First-principles data

compound; space group; system; functional; remark; result
SbAs₃Se₆; P2₁/m, #11; -; r2SCAN+D3(BJ); -; orientationally averaged effective hole mass (harmonic average) 0.503 m0
Y₅CoHg₄; P4/mmm, #123; at 0.5 GPa; r2SCAN meta-GGA; -; "density of electronic states g(E) within roughly 0.2 eV on either side of the Fermi level 0.641 states/eV per atom; spin polarisation in the vicinity of the Fermi level 1.82 %; maximum site-projected spin moment 1.624 μ_B"
Bi2YS4I; C2/m; -; r2SCAN meta-GGA; doubtful: it relaxed to a cell whose proportions differ from the given one's by over 8%; CBM effective mass 0.31 m0
BaSr₂CaZr₂Ti₂O₁₂; R3m, #160; -; DFT (PBEsol); -; E_form -3.30 eV per atom
tetragonal Nb₅Ge₃; -; +0.5% (100) biaxial strain; HSE12s; -; density of electronic states g(E) within roughly 0.4 eV on either side of the Fermi level 0.359 states/eV per atom
TaTiNb₄Ge₄; P4/m, #83; +0.75% (110) biaxial strain; PET-MAD-S 1.6 (machine-learned potential); -; mean atomic volume 16.7 Å³ per atom
CaCd₂S₃; C2/m, #12; -; r2SCAN meta-GGA; -; "lowest optical phonon frequency at Γ (imaginary shown as negative) 70.44 cm^-1; mean clamped-ion dielectric constant 6.399; directionally averaged long-wavelength refractive index 2.530"
Zr₃In₂Ga; P4/mmm, #123; -1.5% uniaxial deformation along [100]; HSE06 hybrid DFT; -; "density of electronic states g(E) within roughly 0.2 eV on either side of the Fermi level 0.549 states/eV per atom; elastic strain energy 2.651 meV/atom; stress along the uniaxial loading direction (positive for tension) -2.763 GPa"